Sr₈Sb₄OH₂ (space group I4/mmm)
functional: MACE-MPA-0 (machine-learned potential)
shear modulus (Hill average): 27.09 GPa
Young's modulus (Hill average): 65.65 GPa
elastic constant C11: 74.52 GPa
elastic constant C12: 20.00 GPa
elastic constant C13: 16.14 GPa
elastic constant C33: 88.67 GPa

ZrMo₃Te₈ (space group Pm)
functional: vdW-DF-cx
remark: doubtful: it includes the strain energy of another functional's geometry
formation energy: -0.3 eV per atom

Sc₄InN₅ (space group Immm), +1.6% isotropic strain within the (010) plane
functional: GGA-PBE
volume: 12 Å³ per atom

Au3AgIn (space group P3m1), +2% biaxial strain in the (0001) plane, other dimensions held
functional: LDA
mean distance to the nearest neighbour: 2.730 Å
shortest distance from Au to its first shell of neighbours: 2.699 Å
longest distance from Au to its first shell of neighbours: 3.203 Å

InGa₂AlO₆ (space group Cm)
functional: GGA-PBE
electron effective mass: 0.25 electron masses

ScBi₂GaO₆ (space group R3), fixed ScBi₂AlO₆ cell
functional: GGA-PBEsol
electron effective mass: 0.62 electron masses

Nb2S5 (space group Pmmn)
functional: AM05
formation energy: -0.7 eV per atom

YScAl₂O₆ (space group P3̄m1), -2.4% isotropic strain within the (101̄0) plane
functional: GGA-PBEsol
volume: 11 Å³ per atom

FeTaS4 (space group Cmmm), +1% biaxial strain in the (001) plane, other dimensions held
functional: GGA-PBE
density of states within about 0.4 eV of the Fermi level: 0.639 states/eV per atom
largest spin moment on one atom: 1.481 μB
energy relative to the unstrained cell: 1.868 meV/atom
mean in-plane stress, positive in tension: 1.638 GPa

Bi₂Te₃, 2D form
functional: HSE06
ionization energy: 5.6 eV

cubic SrTaO₃
functional: GGA-PBEsol
volume: 13 Å³ per atom

Pt2Mo-type VNi2 (space group Immm), +2% uniaxial strain along [100]
functional: PET-OMAD-S (machine-learned potential)
lowest optical phonon at the zone centre (negative if imaginary): 187.2 cm⁻¹